Computed values

According to DFT (PBE), tetragonal HfGeO4 [I41md] has a lowest zone-centre optic mode frequency (negative when imaginary) of 62.67 cm^-1.
According to DFT (PBEsol), β-tin Si [I41/amd] has a lowest zone-centre optic mode frequency (negative when imaginary) of 128.4 cm^-1.
According to PET-OMAD-S (machine-learned potential), rhombohedral La2NP [R-3m] ((0001) biaxial strain, ε = -0.5%) has a lowest zone-centre optic mode frequency (negative when imaginary) of -61.95 cm^-1.
According to AM05, B2 MgPd (+3% axial strain in the [001] direction) has a lowest zone-centre optic mode frequency (negative when imaginary) of 250.5 cm^-1.